DFT results

Compound	Symmetry	Functional	Result
cubic CuGaMgRu	F4̄3m	r2SCAN meta-GGA	electrons per atom (filled shells, Ga 4p) 2.7; band centre from the Fermi level (filled shells, Ga 4p) -3.86 eV
orthorhombic GeLi₂S₂Se	Cmc2₁	r2SCAN meta-GGA	electrons per atom (filled shells, Ge 4s) 1.2; band centre from the valence band top (filled shells, Ge 4s) -9.33 eV; electrons per atom (filled shells, Ge 4p) 2.2; electrons per atom (filled shells, Se 4p) 4.6; band centre from the valence band top (filled shells, Se 4p) -1.97 eV; electrons per atom (filled shells, S 3p) 4.9
monoclinic GaGdGe₂O₇	P2₁/c	r2SCAN meta-GGA	electrons per atom (filled shells, O 2p) 5.0; band centre from the valence band top (filled shells, O 2p) -2.26 eV
tetragonal Al₉LaPt₂	I4₁/amd	r2SCAN meta-GGA	electrons per atom (filled shells, Al 3p) 2.1; band centre from the Fermi level (filled shells, Al 3p) -4.46 eV
orthorhombic Br₄GaNa	Pnma	r²SCAN+rVV10	electrons per atom (filled shells, Ga 4s) 0.9; band centre from the valence band top (filled shells, Ga 4s) -6.85 eV; electrons per atom (filled shells, Ga 4p) 1.6; electrons per atom (filled shells, Br 4p) 5.4; band centre from the valence band top (filled shells, Br 4p) -1.28 eV
orthorhombic Cu₃Ga₄Zr₂	Cmce	r2SCAN meta-GGA	electrons per atom (filled shells, Ga 4p) 2.5; band centre from the Fermi level (filled shells, Ga 4p) -3.34 eV
Ba2RhRuO6	C2/m	r2SCAN meta-GGA	electrons per atom (filled shells, O 2p) 5.0; band centre from the valence band top (filled shells, O 2p) -3.73 eV
trigonal As₂CsRbZn₂	P3̄m1	r²SCAN+rVV10	electrons per atom (filled shells, As 4s) 1.8; band centre from the valence band top (filled shells, As 4s) -10.36 eV; electrons per atom (filled shells, As 4p) 4.7; band centre from the valence band top (filled shells, As 4p) -1.99 eV
monoclinic Cl₆CsCu₂Rb₂	C2/m	r²SCAN+U+rVV10	electrons per atom (filled shells, Cl 3p) 5.7; band centre from the Fermi level (filled shells, Cl 3p) -2.61 eV
monoclinic Ca₁₃Ga₁₄	C2/m	r2SCAN meta-GGA	electrons per atom (filled shells, Ga 4s) 1.3; band centre from the Fermi level (filled shells, Ga 4s) -6.00 eV; electrons per atom (filled shells, Ga 4p) 2.8; band centre from the Fermi level (filled shells, Ga 4p) -2.02 eV
tetragonal Ba₇Bi₂O₂Sn	I4/mmm	r²SCAN+rVV10	electrons per atom (filled shells, Ba 5p) 5.9; band centre from the valence band top (filled shells, Ba 5p) -14.17 eV; electrons per atom (filled shells, Sn 5s) 1.7; band centre from the valence band top (filled shells, Sn 5s) -6.37 eV; electrons per atom (filled shells, Sn 5p) 4.3; band centre from the valence band top (filled shells, Sn 5p) -0.98 eV
triclinic AgSO₄·H₂O	P1̄	r2SCAN meta-GGA	electrons per atom (filled shells, O 2p) 4.9; band centre from the valence band top (filled shells, O 2p) -3.71 eV
monoclinic AsBaS₂	C2	r²SCAN+rVV10	electrons per atom (filled shells, Ba 5p) 6.0; band centre from the valence band top (filled shells, Ba 5p) -12.61 eV; electrons per atom (filled shells, As 4s) 1.7; band centre from the valence band top (filled shells, As 4s) -10.54 eV; electrons per atom (filled shells, As 4p) 3.1; electrons per atom (filled shells, S 3p) 4.9
hexagonal HgPa	P6̄m2	r2SCAN meta-GGA	electrons per atom (filled shells, Pa 6d) 3.3; band centre from the Fermi level (filled shells, Pa 6d) -1.94 eV; electrons per atom (filled shells, Pa 5f) 1.6; band centre from the Fermi level (filled shells, Pa 5f) -0.87 eV; electrons per atom (filled shells, Hg 5d) 9.9; band centre from the Fermi level (filled shells, Hg 5d) -7.58 eV
α-F₄OU	-	r2SCAN meta-GGA	electrons per atom (filled shells, F 2p) 5.3; band centre from the valence band top (filled shells, F 2p) -2.30 eV
A-site-ordered perovskite Cu₃Fe₄O₁₂Sr	-	r²SCAN+U	electrons per atom (filled shells, Cu 3d) 9.0; band centre from the Fermi level (filled shells, Cu 3d) -3.12 eV; electrons per atom (filled shells, Fe 3d) 5.6; band centre from the Fermi level (filled shells, Fe 3d) -6.05 eV; electrons per atom (filled shells, O 2p) 5.1; band centre from the Fermi level (filled shells, O 2p) -3.21 eV
trigonal LaScY	P3m1	r2SCAN meta-GGA	electrons per atom (filled shells, Sc 3d) 1.7; band centre from the Fermi level (filled shells, Sc 3d) -0.70 eV
tetragonal AlCuNiPd	I4̄m2	r2SCAN meta-GGA	electrons per atom (filled shells, Al 3p) 2.4; band centre from the Fermi level (filled shells, Al 3p) -4.01 eV
LaRhPF	P4/nmm	r2SCAN meta-GGA	electrons per atom (filled shells, La 5d) 1.7; band centre from the Fermi level (filled shells, La 5d) -3.86 eV; electrons per atom (filled shells, La 4f) 0.2; band centre from the Fermi level (filled shells, La 4f) -2.88 eV; electrons per atom (filled shells, Rh 4d) 8.2; band centre from the Fermi level (filled shells, Rh 4d) -3.72 eV
Cu5Ga2S7	C2	r2SCAN meta-GGA	electrons per atom (filled shells, Cu 3d) 9.6; band centre from the Fermi level (filled shells, Cu 3d) -2.31 eV; electrons per atom (filled shells, Ga 4s) 1.0; band centre from the Fermi level (filled shells, Ga 4s) -8.23 eV; electrons per atom (filled shells, Ga 4p) 1.7; electrons per atom (filled shells, S 3p) 4.8
C7H3O2N2Cl	P-1	r²SCAN+rVV10	electrons per atom (filled shells, C 2p) 2.6; band centre from the valence band top (filled shells, C 2p) -4.56 eV; electrons per atom (filled shells, H 1s) 0.7; band centre from the valence band top (filled shells, H 1s) -5.38 eV; electrons per atom (filled shells, O 2p) 4.3; band centre from the valence band top (filled shells, O 2p) -3.37 eV
orthorhombic In₂La₃Sr	Pmm2	r2SCAN meta-GGA	electrons per atom (filled shells, In 5p) 2.5; band centre from the Fermi level (filled shells, In 5p) -1.09 eV
MgInAl	C2/m	r2SCAN meta-GGA	electrons per atom (filled shells, In 5s) 1.3; band centre from the Fermi level (filled shells, In 5s) -5.36 eV; electrons per atom (filled shells, In 5p) 2.3; band centre from the Fermi level (filled shells, In 5p) -3.11 eV; electrons per atom (filled shells, Al 3p) 2.4; band centre from the Fermi level (filled shells, Al 3p) -3.74 eV
farringtonite-type Co₂MgO₈P₂	-	r²SCAN+U	electrons per atom (filled shells, Co 3d) 7.2; band centre from the valence band top (filled shells, Co 3d) -2.38 eV; electrons per atom (filled shells, P 3p) 1.0; band centre from the valence band top (filled shells, P 3p) -5.83 eV; electrons per atom (filled shells, O 2p) 5.1; band centre from the valence band top (filled shells, O 2p) -3.64 eV
monoclinic In₅Nb₄Ni₂	P2/m	r2SCAN meta-GGA	electrons per atom (filled shells, In 5p) 2.2; band centre from the Fermi level (filled shells, In 5p) -3.56 eV
monoclinic In₃Ni₂Sr₂	C2/m	r2SCAN meta-GGA	electrons per atom (filled shells, Ni 3d) 9.0; band centre from the Fermi level (filled shells, Ni 3d) -1.46 eV; electrons per atom (filled shells, In 5s) 1.3; band centre from the Fermi level (filled shells, In 5s) -5.68 eV; electrons per atom (filled shells, In 5p) 2.6; band centre from the Fermi level (filled shells, In 5p) -2.49 eV
Mg6Pd2Cu	P-3m1	r2SCAN meta-GGA	electrons per atom (filled shells, Pd 4d) 9.7; band centre from the Fermi level (filled shells, Pd 4d) -3.18 eV; electrons per atom (filled shells, Cu 3d) 9.9; band centre from the Fermi level (filled shells, Cu 3d) -3.08 eV
orthorhombic InN₂Zr₄	Cmcm	r2SCAN meta-GGA	electrons per atom (filled shells, N 2p) 4.1; band centre from the Fermi level (filled shells, N 2p) -4.87 eV
orthorhombic BaEuGa₄O₈	Imm2	r2SCAN meta-GGA	electrons per atom (filled shells, Ga 4s) 0.5; band centre from the Fermi level (filled shells, Ga 4s) -9.22 eV; electrons per atom (filled shells, Ga 4p) 0.8; band centre from the Fermi level (filled shells, Ga 4p) -6.94 eV; electrons per atom (filled shells, O 2p) 5.0; band centre from the Fermi level (filled shells, O 2p) -5.87 eV
monoclinic Fe₁₂Gd₂P₇	Pm	r2SCAN meta-GGA	electrons per atom (filled shells, P 3p) 3.9; band centre from the Fermi level (filled shells, P 3p) -5.21 eV
SrEu(CN2)I2	Cm	r2SCAN meta-GGA	electrons per atom (filled shells, N 2p) 4.0; band centre from the valence band top (filled shells, N 2p) -5.80 eV; electrons per atom (filled shells, I 5p) 5.5; band centre from the valence band top (filled shells, I 5p) -3.97 eV
orthorhombic GaInLaSn	Pmmm	r2SCAN meta-GGA	electrons per atom (filled shells, La 5d) 2.5; band centre from the Fermi level (filled shells, La 5d) -2.42 eV; electrons per atom (filled shells, La 4f) 0.2; band centre from the Fermi level (filled shells, La 4f) -1.25 eV; electrons per atom (filled shells, In 5s) 1.2; band centre from the Fermi level (filled shells, In 5s) -5.14 eV